CrIr3Ru2 (Amm2) (-1.5% uniaxial strain along [010]) was studied in SevenNet-0 (machine-learned potential), where its average volume per atom equals 14 A^3/atom.